At the ωB97X-D3(BJ) level, the pre-reaction complex of the gas-phase protolysis GeCl₃OH + H₂O → GeCl₂(OH)₂ + HCl (singlet) shows a Ge-Cl distance (bond that the reaction breaks) of 2.13 Å, a Ge-Cl Mayer bond order (bond that the reaction breaks) of 1.05, a H-O distance (bond that the reaction breaks) of 0.97 Å, a H-O Mayer bond order (bond that the reaction breaks) of 0.98, a Ge-O distance (bond that the reaction forms) of 3.28 Å and a Ge-O Mayer bond order (bond that the reaction forms) of 0.06.
At the r2SCAN on r2SCAN+rVV10 geometries level, a surface Si atom (bonded to 3 N, and to N of the adsorbate; 0.2 Å below the adsorbate-free surface's top heavy atom; Si-N 1.63 to 1.79 Å, Si-adsorbate N 1.85 Å) beside intact adsorbed Sn(NMe2)4 on clean (0001) surface of β-Si₃N₄ (coverage 0.67 per nm²) (remark: the surface is metastable, as it has a lower form) shows a Bader charge of Si (ground state) of 3.04 e and a Bader charge of Si (with the core hole, counting its charge) of 2.94 e.
According to PBEsol on HSE06 geometries, the (Nb_Zr + Fᵢ) complex in baddeleyite (ZrO₂) (charge -2, spin 1, about C1 symmetry, nucleus: Zr with 7 O at 2.08 to 2.25 Å, 3.51 Å from the atom with the most spin) (remark: hardly checked against measurements for such a metal; the isotropic part is numerically unsure by about 3 MHz; the isotropic part lacks core polarization) has an isotropic ⁹¹Zr hyperfine coupling a of -4.62 MHz.
At the r2SCAN level, a Zn atom (bonded to 5 O; to 4 O without the defect; 2.45 Å from the defect) at interstitial H (charge -1; as a hydroxyl; nearest metals Zn at 2.5 Å, Ga at 2.5 Å, Zn at 2.5 Å, Ga at 2.7 Å and Zn at 3.0 Å) in amorphous multicomponent oxide with In, Ga and Zn cations in a mole ratio of 1:3:6 (remark: not checked against measurements; a learned potential made the glass; metals trap two of the electrons, and in HSE06 such forms are almost never as stable as charge +1; includes a lasting rearrangement of the glass; without the cell's charged background, about 0.2 eV higher per unit of positive charge; with the core hole its sign may differ) shows an initial-state Zn 1s binding-energy shift (relative to its element's mean in the defect-free film) of -0.21 eV and an initial-state Zn 1s binding-energy shift (relative to the same atom without the defect) of 0.08 eV.
At the r2SCAN+rVV10 level, the band of the antisymmetric Al-N stretch of NH bonded to three Al (2 modes per cell) at the reacting site after the step N-H* + N-Hf(NH2)3* → (N)2Hf(NH2)2* + NH3 (earlier: HfCl4 binds at N-H and loses Cl as HCl, then NH3 replaces the grafted group's Cl with NH2, releasing HCl (three times)) on AlN(10-10) fully covered with Al–NH₂ and N–H groups (one adsorbate per top-layer Al or N) (0.9 nm² cell) (remark: the product may have lower forms; less sure, as it couples to atoms that were held) shows a harmonic wavenumber of the band's lowest mode of 681 cm-1 and a harmonic wavenumber of the band's highest mode of 687 cm-1.
At the PBEsol on HSE06 geometries level, Sc on Hf's site next to Sn on Hf's site in monoclinic HfO2 in P21/c (charge 0, spin 1/2, about C1 symmetry, nucleus: Hf with 7 O at 2.03 to 2.21 Å, 2.14 Å from the atom with the most spin) (remark: the isotropic part lacks core polarization) shows an isotropic ¹⁷⁷Hf hyperfine coupling a of -13.0 MHz and an axial ¹⁷⁷Hf hyperfine coupling b (A∥ = a + 2b) of -0.40 MHz.
At the DD-PBE0 on HSE06 geometries level, F on O's site next to Li on Ga's site in β-Ga2O3 in C2/m (charge +1, spin 1, on the Ga site with 4 O at a mean 1.84 Å and the O site with 3 Ga at a mean 1.91 Å, about Cs symmetry, nucleus: Ga with 4 O at 1.83 to 1.86 Å, 3.27 Å from the atom with the most spin) (remark: the sign means little, as η is near 1) shows a quadrupole coupling eQVzz/h of ⁶⁹Ga of -16.4 MHz.
According to ωB97X-D3(BJ), the transition state of the gas-phase protolysis Ru(MeCp)2 + HI → Ru(MeCp)I + MeCpH (singlet path; MeCpH: 1-methylcyclopentadiene) has a magnitude of the imaginary frequency of 304 cm-1 and a total Hirshfeld charge on the first reactant's atoms of 0.56 e.
According to PBE0-D3(BJ)/SMD//B3LYP-D4 with no outer waters, the solution equilibrium [Ru(H₂O)₆]^3+ + C₆H₁₈N₄ <=> [Ru(C₆H₁₈N₄)(H₂O)₂]^3+ + 4 H₂O with water as the solvent (ligand, in any protonation state: triethylenetetramine) (remark: the same calculation in ωB97M-V/SMD missed its lab check; the method's mean absolute error on like measurements is 10.0 log units) has a log10 of the binding constant at 25 °C of 58.7.
At the HSE06 on r2SCAN geometries level, an In atom (bonded to 6 O; 2.29 Å from the defect) at an O vacancy holding one H (charge -1; as H on metal; the missing O was bonded to 1 In and 2 Ga; nearest metals Ga at 2.0 Å, Ga at 2.2 Å, In at 2.3 Å, In at 2.8 Å and In at 3.5 Å) in amorphous In-Ga oxide (In:Ga = 1:1) (remark: such values missed their lab check, which had only other elements; a learned potential made the glass; metals trap two of the electrons, and in HSE06 such forms are almost never as stable as charge +1; includes a lasting rearrangement of the glass) shows a quadrupole coupling C_Q of ¹¹⁵In of -238 MHz.
According to r2SCAN with HSE06 band edges, Ir on Y's site in cubic Y2O3 in Ia-3 (on the 8a site with 6 O neighbours at a mean 2.28 Å, in the growth that favours it most, with chemical potentials relative to the elements of 0 eV for Ir and -7.44 eV for Y) (remark: not checked against measurements) has a formation energy with Fermi level at valence band top (charge -3) of 14.84 eV.
According to HISS, Sn substituting for Si near the interface between Si₄O₅N₂ and Si(001) (1.2 Å into the amorphous Si4O5N2 from interface 2, at a site bonded to 1 N + 3 O, Fermi level at the VBM of Si, against grey Sn and Si) (remark: one site in one model; a hybrid's energy for a metal is a doubtful reference; not checked against measurements) has a formation energy (charge -1) of 7.12 eV.